formula & space group & system & method & remark & result \\
\hline
ordered Hf$_{0.5}$Zr$_{0.5}$O$_{2}$ & Cmmm & Cu substituting for Zr (Cu$_\text{Zr}$) & DD-RSH-CAM & a further charge may be stable; this method missed its lab check & lowest stable charge -3 e \\
Ru2Al3 & I4/mmm & S trapped at a vacancy of Ru, S next to 4 Ru and 5 Al, one Al atom moved from its own site to a site of Ru, including the vacancy's formation, S taken from H2S with release of H2, removed Ru referred to the pure element & RPBE on rescaled r2SCAN geometries & not checked against measurements & solution energy (without zero-point energy) 1.91 eV; solution energy (with zero-point energy from r2SCAN) 1.84 eV \\
BAs (F-43m) with Zn on 1.56% of the B sites (5.7×10²⁰ cm⁻³) & - & periodic array of neutral dopants, at the undoped r2SCAN lattice, no spin-orbit coupling & TASK on r2SCAN geometries & not checked against measurements & number of free holes per dopant 1 \\
thermal ALD of NiAl on Al-terminated NiAl(100) from Ni(CH2CHCH2)Cp, then Al(CH3CH(CH2)CH3)3 & - & doses: 10 Pa for 2 s then 100 Pa for 10 s, with 5 s purges & a mean-field microkinetic model on RPBE//rev-vdW-DF2 (worse than guessing on published processes) & this model missed its lab check; growth from the precursor alone may be false; the precursor already loosens a ligand as it lands; the model has no sink for the precursor's carbon, so any that stays limits growth; no growth of NiAl, with solid C favoured; that may be false, as this functional puts deposition too far uphill & net Al growth per cycle (100 °C) 0.00 atoms/nm²; net Ni growth per cycle (100 °C) 0.00 atoms/nm²; net Al growth per cycle (200 °C) 0.00 atoms/nm²; net Ni growth per cycle (200 °C) 0.00 atoms/nm²; net Al growth per cycle (300 °C) 0.00 atoms/nm²; net Ni growth per cycle (300 °C) 0.00 atoms/nm² \\
reaction 3 Ni(CH2CHCH2)2(g) + AlCl3(g) + 9/2 H2(g) → Ni3Al(s) + 6 CH3CHCH2(g) + 3 HCl(g) & - & - & optB88-vdW//rev-vdW-DF2 & this method missed its lab check, putting depositions too far uphill & electronic reaction energy -3.46 eV; reaction free energy with each gas at 1 bar (200 °C) -3.97 eV; reaction free energy with each gas at 1 bar (300 °C) -4.20 eV; reaction free energy with each gas at 1 bar (400 °C) -4.41 eV \\
parallel bilayer of GaSe-type AlSe in AbbA BccB stacking & - & stacking sequence read from the bottom up, capital letters denote anions & rev-vdW-DF2 with spin-orbit coupling & not checked against measurements & mean electrostatic potential at the upper layer's atoms minus the lower's -2.9 mV \\
Ir(111) (clean surface) & - & ordered monolayer of the amine C12H27N (R-NH2 → RNH2*, R = dodecyl), coverage 4.49 molecules nm⁻², 2 per surface cell & rev-vdW-DF2 & this kind of calculation missed its lab check; such tilts were far too large & mean tilt of the tails from the surface normal 38 degrees \\
normal Si–O bond close to the interface of HfO$_{2}$/SiO$_{2}$ on Si(110) & - & 1.0 Å into the amorphous SiO2 from interface 1, the upper (110) face of Si against SiO2, total charge 0, reaction: among the atoms of Si-O + H2O, a step that breaks O-H and forms O-H, O-Hf and Si-O & r2SCAN+rVV10 + transition-state theory with a kT/h prefactor & one path at one site in one model; a more direct path may be much lower; may include a change elsewhere in the stack; not checked against measurements & log10 of the zero-point-corrected forward rate per second (at 125 °C) 5.7; log10 of the zero-point-corrected forward rate per second (at 400 °C) 8.8; log10 of the zero-point-corrected reverse rate per second (at 125 °C) 10.0; log10 of the zero-point-corrected reverse rate per second (at 400 °C) 11.4 \\
H$_{3}$O⁺-assisted cleavage of the Ge–Si bond by HF in water for the GeH(SiH$_{3}$)(OH)-SiH$_{3}$ cluster model of SiGe & - & 3 more waters included explicitly, 1 mol dm⁻³ etchant with its components already associated, proceeds directly with no adduct & ωB97M-V/C-PCM//B3LYP-D4 & this method missed its lab check; ωB97M-V's barriers for Ge and SiGe are far above those from measured etch rates & Gibbs energy barrier at 25 °C (largest rise from the reactants or any minimum reached first) 168.3 kJ/mol; log10 of the Eyring rate per bond in s⁻¹ (25 °C, 1 mol/L of preassociated etchant) -16.7 \\
layered hexagonal (held flat) ZnO with Li on 16.7% of the cation sites and Y on 16.7% of the cation sites & - & stress-free, one quasi-random Zn32Li8Y8O48 cell & DFT-LDA & not checked against measurements & energy relative to the wurtzite phase 65.5 meV per formula unit \\
AlN(0001) surface with three F atoms per four surface Al atoms & - & surface Al atom (bonded to F and 3 N; 1.7 Å below the adsorbate-free surface's top heavy atom; one of 3 alike) beside intact adsorbed SiMe3(NMe2), θ = 1.00 nm⁻² & PBEsol ΔSCF on r2SCAN+rVV10 geometries & its lab check passed, but had no case like this; the slab has an unscreened polarization field; the slab's own field lowers the top's lines by roughly 0.55 eV against the substrate's; a bond of the surface opens & core-level Al 2p3/2 binding-energy shift (relative to the substrate's own line) -0.45 eV \\
Si(OEt)4 adsorbed on hydroxylated wurtzite ZnO(0001), with 5.6 bridging OH per nm² & - & intact molecule, surface coverage 0.92 nm^-2 & r2SCAN+rVV10 & the slab has an unscreened polarization field; a bond of the surface opens & deformation energy of the surface 2.42 eV; deformation energy of the adsorbate 4.22 eV; interaction energy of the deformed adsorbate and surface -8.80 eV; nonlocal dispersion term of the adsorption energy -0.90 eV \\